Simulation summary

Calculations on ordered PbGe2.5Si2.5 (space group #156) with MACE-MPA-0 (machine-learned potential) yield an elastic stiffness c44 of 22.29 GPa.

With PET-OMat-S (machine-learned potential), we obtain for ordered HgS0.5Se0.5 (space group #156) an elastic stiffness c44 of 13.37 GPa, a ν (Hill average) of 0.341, a polycrystalline P-wave velocity of 2.953 km/s, a transverse acoustic velocity v_T in polycrystalline form of 1.450 km/s and a Debye temperature from elastic constants of 158.0 K.

Calculations on WZ AlAs with GFN1-xTB (tight binding) yield an elastic stiffness c44 of 22.07 GPa, a ν (Hill average) of 0.321, a Vickers hardness (empirical model) of 4.142 GPa, a polycrystalline P-wave velocity of 5.159 km/s, a transverse acoustic velocity v_T in polycrystalline form of 2.652 km/s and a Debye temperature from elastic constants of 317.0 K. Experiment gives AlAs (F-43m) a longitudinal speed of sound of 5.7 km/s (approximate, derived from GaAs/AlAs superlattice line frequencies with elastic model, along growth axis, Raman folded acoustic phonons). Experiment gives AlAs (cubic, F-43m) a Debye temperature of 417 K (300 K). Experiment gives AlAs (sphalerite, F-43m) a microindentation hardness of 500 kgf/mm² (50 g load). Experiment gives AlAs (zincblende, F-43m) a Poisson's ratio of 0.3.

Calculations on TiMnFe4 (space group #187) with MACE-MPA-0 (machine-learned potential) yield an elastic stiffness c44 of 73.48 GPa.

Calculations on In5GaP5Sb (space group #156) with r2SCAN yield an elastic stiffness c44 of 25.66 GPa, a ν (Hill average) of 0.289, a Vickers hardness (empirical model) of 4.671 GPa, a polycrystalline P-wave velocity of 4.641 km/s, a transverse acoustic velocity v_T in polycrystalline form of 2.526 km/s and a Debye temperature from elastic constants of 282.2 K.

With MACE-MPA-0 (machine-learned potential), we obtain for HfMoN2 (space group P-3m1) an elastic stiffness c44 of 126.9 GPa, a ν (Hill average) of 0.306, a polycrystalline P-wave velocity of 6.099 km/s, a transverse acoustic velocity v_T in polycrystalline form of 3.226 km/s and a Debye temperature from elastic constants of 478.8 K.

With PET-OMat-S (machine-learned potential), we obtain for ordered Ta0.5Nb0.5N (space group #123) an elastic stiffness c44 of 17.21 GPa and a ν (Hill average) of 0.395.

With LDA, we obtain for Au (space group Fm-3m) an elastic stiffness c44 of 54.50 GPa. When it is measured, the C44 is 42 GPa (cubic, single crystal, 296.5 K).